DFT results

rhombohedral Li4Sc3USe8 (#166); DFT (r2SCAN); calculated E_gap with SO coupling 0.00 eV
Ba2Au5Ga3 (Ibam); DFT (r2SCAN); calculated E_gap with SO coupling 0.00 eV
rhombohedral Sr3YPt8 (#160); DFT (r2SCAN); calculated E_gap with SO coupling 0.00 eV
monoclinic SbP2 (#12); hybrid DFT (HSE06); calculated E_gap with SO coupling 0.00 eV
TiTaMnFe (P4mm); DFT (r2SCAN); calculated E_gap with SO coupling 0.00 eV
HfZrSbAs (P-3m1); DFT (r2SCAN); calculated E_gap with SO coupling 0.00 eV
hexagonal Sr2CaAu6 (#191); DFT (r2SCAN); calculated E_gap with SO coupling 0.00 eV
NiCr2O4 (Ima2); GW (G₀W₀@r2SCAN); calculated E_gap with SO coupling 2.32 eV; renormalisation factor Z at the valence-band maximum 0.69; quasiparticle renormalization factor Z at the CBM 0.64 [experiment: NiCr2O4 (spinel, Fd-3m): optical gap = 1.8 eV (ceramic, 298 K, direct-transition plot, UV-Vis absorption)]